Crystal  Space group  Method  g(EF) [per eV per atom]
AuCaYZn  P4mm  r²SCAN  0.57
La6PS3Se2  C2/m  r2SCAN+rVV10  0.50